r2SCAN run on Sc11Ni4Cu9 (space group Cmmm) finished: states at the Fermi level per eV per atom of its element (Sc 3d) = 0.84, states at the Fermi level per eV per atom of its element (Ni 3d) = 0.26, states at the Fermi level per eV per atom of its element (Cu 3d) = 0.11
r2SCAN run on Ni2GaAs (space group P2_1/c, No. 14) finished: states at the Fermi level per eV per atom of its element (Ni 3d) = 0.35, states at the Fermi level per eV per atom of its element (Ga 4s) = 0.055, states at the Fermi level per eV per atom of its element (Ga 4p) = 0.15, states at the Fermi level per eV per atom of its element (As 4s) = 0.048, states at the Fermi level per eV per atom of its element (As 4p) = 0.24
r2SCAN run on Zr2AgAl2 (space group P4/mbm, No. 127) finished: states at the Fermi level per eV per atom of its element (Zr 4d) = 0.55, states at the Fermi level per eV per atom of its element (Ag 4d) = 0.056, states at the Fermi level per eV per atom of its element (Al 3p) = 0.19
r2SCAN run on La2MgAu4Al3 (space group P-4m2, No. 115) finished: states at the Fermi level per eV per atom of its element (La 5d) = 1.36, states at the Fermi level per eV per atom of its element (La 4f) = 0.10, states at the Fermi level per eV per atom of its element (Au 5d) = 0.11, states at the Fermi level per eV per atom of its element (Al 3p) = 0.62